Simulation summary

* CsScMo2O8 (space group P-3m1), +1% uniaxial strain along [1-100], other dimensions held: DFT-PBE energy relative to the unstrained cell 0.479 meV/atom, uniaxial stress, positive in tension 0.758 GPa
* trigonal O8Si3Zr (space group P3, no. 143), [0001] axis strained by +1.6%, remaining dimensions unchanged: PET-OMAD-S (machine-learned potential) energy relative to the unstrained cell 2.186 meV/atom, uniaxial stress, positive in tension 2.364 GPa
* cubic BaSnO3 (space group Pm-3m), +2.4% biaxial strain in the (110) plane: DFT-PBEsol energy relative to the unstrained cell 14.31 meV/atom, mean in-plane stress, positive in tension 6.708 GPa
* ScTaO2 (space group Pnnm), -0.5% biaxial strain in the (100) plane: MACE-MPA-0 (machine-learned potential) (remark: doubtful: it relaxed to a cell whose proportions differ from the given one's by over 8%) energy relative to the unstrained cell 0.648 meV/atom, mean in-plane stress, positive in tension -1.803 GPa
* monoclinic Cd3HgTe4 (space group Pm, no. 6), +1.5% axial strain in the [010] direction: Stillinger-Weber (force field) energy relative to the unstrained cell 1.148 meV/atom, uniaxial stress, positive in tension 0.739 GPa
* orthorhombic S4SnTi (space group Imma, no. 74), -1% axial strain in the [001] direction: DFT-PBE energy relative to the unstrained cell 0.340 meV/atom, uniaxial stress, positive in tension -0.421 GPa
* In2GaAlAs3P (space group Cm), +2.4% biaxial strain in the (001) plane, other dimensions held: DFT-PBEsol energy relative to the unstrained cell 12.84 meV/atom, mean in-plane stress, positive in tension 3.300 GPa
* HfTi6C7 (space group R-3m), -1.5% biaxial strain in the (0001) plane: PET-OMat-S (machine-learned potential) energy relative to the unstrained cell 7.422 meV/atom, mean in-plane stress, positive in tension -7.723 GPa
* SiC4 (space group R3m), -2% biaxial strain in the (0001) plane: GFN1-xTB (tight binding) energy relative to the unstrained cell 14.70 meV/atom, mean in-plane stress, positive in tension -16.01 GPa
* SnGe2Si2 (space group R3m), -2.4% biaxial strain in the (0001) plane: GFN1-xTB (tight binding) energy relative to the unstrained cell 9.739 meV/atom, mean in-plane stress, positive in tension -2.587 GPa
* 24R-CSi, biaxial ε_∥ = -1.5%, (0001) plane: DFT-PBEsol energy relative to the unstrained cell 9.025 meV/atom, mean in-plane stress, positive in tension -9.497 GPa
* trigonal Ge5Sn3 (space group P3m1, no. 156), [11-20] axis strained by +2.25%, remaining dimensions unchanged: MACE-MPA-0 (machine-learned potential) energy relative to the unstrained cell 3.322 meV/atom, uniaxial stress, positive in tension 1.650 GPa